HSE06 hybrid DFT gives ordered AlP0.5Sb0.5 (#160) (at p = 1 GPa) a calculated smallest direct gap of 1.115 eV.
HISS predicts that Ca2SrBa3S6 (#8) has a calculated band gap of 3.5 eV.
SevenNet-l3i5 (machine-learned potential) gives TaCuAg2Te4 (#111) (at p = 6 GPa) a volume of 26 Å³/atom.
HSE06 hybrid DFT predicts that GaNaCs2Br6 (#225) has a calculated band gap of 2.7 eV.